Simulation summary

* gaseous SnH3(SiMe3): PBE0-D3(BJ) total dipole moment 1.92 D, E_HOMO -7.20 eV, computed frontier orbital energy gap 6.84 eV, vibrational zero-point energy 343.9 kJ mol⁻¹, absolute entropy at 298 K (standard state) 415 J/(mol K), harmonic wavenumber of the strongest infrared band 1907 1/cm
* the gas-phase dissociative electron attachment e⁻ + SiCl2(SMe) → SiCl(SMe)⁻ + Cl: r²SCAN-D4//ωB97X-D3(BJ) (remark: not checked against measurements) thermodynamic threshold energy at 0 K 2.05 eV
* O vacancy near the amorphous Al2O3/amorphous In3GaZn2O8 interface, 3.9 Å from interface 1 in a-In3GaZn2O8, coordinated by 1 Ga, 2 In and 1 Zn: hybrid DFT (HSE06) (remark: one site in one model; a charge may be bound only by the small cell) net spin polarization N↑ − N↓ in charge state +1 1 Bohr magnetons, d_min(In–In) across the vacancy, q = +1 2.95 angstrom, max. Hirshfeld spin per atom (In, q = +1) 0.33 Bohr magnetons
* breakdown of CCCHO already adsorbed on molybdenum (111) into HCO* and C2*: harmonic transition-state theory on rev-vdW-DF2 (remark: this method missed its lab check on barriers) log10(kf/s⁻¹) at 200 °C 9.6, log10(kf/s⁻¹) at 300 °C 10.2, log10(kf/s⁻¹) at 400 °C 10.6, 300 °C reverse rate constant per site at unit coverages, log10(k/s⁻¹) 9.4
* surface reaction TaI5* + Al* → TaI4* + AlI* on the Al-terminated Al3Ta(110) surface: r²SCAN+rVV10//rev-vdW-DF2 (remark: the same calculation in rev-vdW-DF2 missed its lab check; close to its periodic image, so may depend on the cell's size) transition-state energy relative to the separately adsorbed reactants 0.11 eV
* Ir6Sn5B2 [P-62m, #189], after r2SCAN structural relaxation: DFT (r2SCAN) Fermi velocity averaged over the Fermi surface 6.14 ×10⁵ m/s
* Sc,Ta-codoped polar orthorhombic HfO2 (Pca2₁) with 12.5% Sc and 12.5% Ta on the cation sites, cell and ions relaxed to zero stress, single Hf24Sc4Ta4O64 SQS cell: r²SCAN+rVV10 (remark: not checked against measurements) K_VRH 218 GPa, Hill-averaged shear modulus 118 GPa
* a-InGaZnO4 obtained at a quenching rate of 3 K ps⁻¹, O atom (neighbours Ga at 1.86 Å (which has 4 O), Zn at 2.00 Å (5 O), Zn at 2.09 Å (4 O), In at 2.11 Å (5 O); 3.54 Å from the defect) at interstitial H (charge -1; as H on metal; nearest metals Zn at 1.8 Å, In at 1.9 Å, Zn at 2.5 Å, In at 3.4 Å and Zn at 3.5 Å): r²SCAN ΔSCF (remark: not checked against measurements; a learned potential made the glass; usually not the lowest form at this charge; includes a lasting rearrangement of the glass; without the cell's charged background, about 0.2 eV higher per unit of positive charge) O 1s core-level binding energy shift relative to the O average in the defect-free film 0.75 eV
* reaction Mo(N(CH3)2)2* → Mo(N(CH3)2)* + N(CH3)2* on Si-terminated tetragonal MoSi2(112): r²SCAN+rVV10//rev-vdW-DF2 (remark: the same calculation in rev-vdW-DF2 missed its lab check; no saddle was found on the path) activation energy along the proposed path, from the adsorbed reactant 0.98 eV
* P–Ba pair (neutral atoms, isolated), lowest electronic state found, unrestricted calculation: scalar-relativistic r²SCAN number of unpaired electrons (nα − nβ) at r = 0.8 Å 3, number of unpaired electrons (nα − nβ) at r = 0.9 Å 3, number of unpaired electrons (nα − nβ) at r = 1 Å 3, number of unpaired electrons (nα − nβ) at r = 1.1 Å 1, number of unpaired electrons (nα − nβ) at r = 1.2 Å 1, number of unpaired electrons (nα − nβ) at r = 1.3 Å 1
* freestanding (-101)-oriented monoclinic HfO2 (P21/c) thin film with a thickness of 8 cation layers, -1.5% in-plane biaxial strain, unpassivated: r²SCAN on r²SCAN+rVV10 geometries (remark: not checked against measurements) specific surface energy (mean of both faces, relative to the equally strained crystal) 1.6 J m-2, ΔE vs. unstrained bulk m-phase (P21/c) 440.6 meV per cation, energy of the equally strained parent crystal relative to the unstrained bulk monoclinic (P21/c) phase 21.1 meV per cation, magnitude of the vacuum-level step across the film 0.00 eV
* W [Im-3m], jump of one solute Nb atom into a neighboring W vacancy, 2.74 Å jump with fractional vector 0.5, 0.5, 0.5: PBEsol + a wind-force scattering model (remark: the same calculation in r2SCAN missed its lab check; the calculated sign isn't robust; its sign is often wrong in transition metals) electron-wind coefficient K = Z*_wind ρ for current along the jump (negative for a push along the electron flow) 55 μΩ·cm
* clean (100) surface of silicon with p(2×2) ordering of buckled dimers, surface Si atom (bonded to 3 Si, and to N of the adsorbate; 0.2 Å below the adsorbate-free surface's top heavy atom) beside intact adsorbed Sn(NMe2)4, adsorbate coverage of 0.85 per nm²: r²SCAN ΔSCF on r²SCAN+rVV10 geometries (remark: its lab check passed, but had no case like this; at best metastable, as a reacted form is lower) binding energy Eb of the silicon 2p3/2 level with respect to the vacuum level of the surface without adsorbates (calibrated to one measured line) 104.99 eV, XPS chemical shift of Si 2p3/2 from the substrate component 0.74 eV, initial-state component of the Si 2p3/2 binding energy shift with respect to the substrate line 0.68 eV, screening component of the substrate-referenced silicon 2p3/2 binding-energy shift 0.06 eV
* clean GaN(10-10), reaction Hf(NMe2)4 → Hf(NMe2)3* + NMe2* (dissociative adsorption), periodic surface cell, 0.99 nm²: r²SCAN+rVV10 zero-point correction to E_ads before reaction 0.00 eV
* amorphous SiO2 surface bearing 4.1 OH groups per nm², reaction CoCp(CO)2 → Co(C5H5)(CO)* + CO (CoCp(CO)2 = dicarbonyl(cyclopentadienyl)cobalt), simulation cell cross-section 1.45 nm²: HSE06-D3(BJ)//r²SCAN+rVV10 (remark: r2SCAN+rVV10 missed its lab check on barriers; one patch of a glass that a learned potential made; the slab has a lower form) activation barrier relative to the adsorbed state 2.04 eV, transition-state energy relative to the separated reactants 1.10 eV
* NiAl [Pm-3m, #221], [1-10] step on the (110) surface, (5 5 -1) vicinal model, 14.3 Å terrace width, non-reconstructed one-layer step, energetically preferred edge termination in PBEsol halfway between the chemical potential limits, 7-coordinate Al as its lowest-coordinated atom, aluminum surplus of 0.5 atoms per edge repeat referenced to crystal and terraces: DFT-PBEsol relaxation-induced lowering of the step energy E_step per repeat unit along the edge 44 meV, number of extra broken bonds per step period relative to the terraces (2.98 Å cutoff) 4, period along the step edge 4.05 angstrom, step height 2.02 angstrom